Simulation summary

rigid-ion Morse (force field) run on Mg4 O7 Zn3 (#166) (remark: without LO-TO splitting) finished: highest-frequency Γ mode without LO–TO splitting = 722 cm-1
DFT-HSE06 run on As2 Cd1 S6 Sn1, atomically thin sheet finished: calculated bandgap energy = 1.97 eV